Task: estimate the AM05 result for AlMo4S8 (space group F-43m, #216) (under 4.5 GPa) (remark: doubtful: the smearing may have much effect on the result).
Answer: maximum local spin moment 0.006 μB

Task: estimate the HSEsol result for a sheet of WMoO6.
Answer: theoretical smallest direct gap 1.900 eV

Q: What does Stillinger-Weber (force field) give for Zn2SSe (space group P3m1, #156) (under uniaxial strain of +3% in the [11-20] direction)?
A: The mean atomic volume is 22 Å3/atom.

Task: estimate the PBE+D3(BJ) result for LiSbO2 (space group P3m1, #156) (under 2 GPa).
Answer: hole conductivity effective mass (directional harmonic mean) 0.315 m0